DFT results

Crystal  Space group  Theory  r2SCAN Sommerfeld coefficient [mJ/(mol K²)]
Cu2DySi2  I4/mmm, no. 139  r2SCAN with the coupling to phonons  3.30
AuPt2Sr2  Immm, no. 71  r2SCAN with the coupling to phonons  4.84